Simulation summary

## NiAl (CsCl-type) Σ9[11̄0](221) STGB with Al on Ni sites, 4.06 solute atoms per nm²
r2SCAN results
remark: a lower structure may exist
d_min(Al-Ni): 2.33 angstrom
d_min(Al-Al): 2.57 angstrom
normal expansion relative to the clean grain boundary: 0.23 angstrom

## amorphous hydrogenated silicon carbide (a-SiC:H) containing 42 at.% hydrogen (Si₄₀C₄₄H₆₀ model), one Kr atom, at one cell's lowest site, centred 2.27 Å from the nearest atom of the undisturbed glass, closest contact Kr to H 2.40 Å, at rest
r²SCAN+rVV10 results
remark: the glass is a bond-switching model
highest harmonic frequency from the guest-only partial Hessian: 120 cm-1
rigid-host harmonic frequency ω of guest mode 2 (in descending order of frequency): 80 cm-1
3rd highest harmonic frequency from the guest-only partial Hessian: 50 cm-1

## 2H-MoSe₂ (P63/mmc) substitutionally doped with rhenium to 5.0×10²⁰ cm⁻³ (3.12% of the molybdenum sites), bulk layered crystal, periodic array of neutral dopants, at the undoped r2SCAN+rVV10 lattice, no spin-orbit coupling
r²SCAN on r²SCAN+rVV10 geometries results
remark: not checked against measurements
magnetic moment per impurity atom: 0.20 μ_B
local spin moment m_Re: 0.07 μ_B
magnetic moment μNN on the neighbors of Re: 0.01 μ_B

## the Σ3 (55-1)/(117)[1-10] asymmetric tilt grain boundary in fcc Ag
r2SCAN results
remark: not checked against measurements; a lower structure may exist
ideal fracture energy referenced to plain, relaxed crystal surfaces: 1.82 J/m^2

## O(2×2)/Ru(0001) surface with hcp-site O at 1/4 ML coverage, Cl atom (in C3H7ClSi; bonded to Si, and to Ru of the surface) of reacted Si(nPr)Cl3 (split into C3H7ClSi (on O and Ru) and 2 × Cl (on Ru)), coverage 0.99 per nm²
PBEsol ΔSCF on r²SCAN+rVV10 geometries results
remark: its lab check passed, but had no case like this; other products may be lower
binding energy of the Cl 2p3/2 photoemission line (zero at the Fermi level, calibrated using one measured line): 198.77 eV

## wurtzite AlN alloyed with Zn at 4.17% of the metal sites and O at 4.17% of the non-metal sites, stress-free, one quasi-random Al46Zn2N46O2 cell
r²SCAN+rVV10 results
effective coordination number around Al: 4.0
average length of bonds to Al: 1.886 angstrom
effective coordination number around Zn: 3.7
average length of bonds to Zn: 1.994 angstrom
effective coordination number around N: 4.0
average length of bonds to N: 1.889 angstrom

## gaseous CoFCl, name: chlorofluorocobalt
ωB97X-D3(BJ) results
q_Hirshfeld(Co): 0.59 e
q_Hirshfeld(F): -0.32 e
q_Hirshfeld(Cl): -0.27 e
Hirshfeld spin population on the Co atom: 2.78
Hirshfeld spin population on the F atom: 0.12
Hirshfeld spin population on the Cl atom: 0.10

## elementary step SiH₂I₂* → SiH₂I* + I* on the Si-terminated (011) surface of MnP-type RhSi (axes b < a < c)
optB88-vdW//rev-vdW-DF2 results
remark: not checked against measurements
reaction energy with each species adsorbed separately: -1.50 eV